rutile magnesium fluoride, substitutional Sb on the Mg site, doped at 1 in 8, biaxially strained by -2.4% in the (001) plane by PBEsol → substitution energy 7.62 eV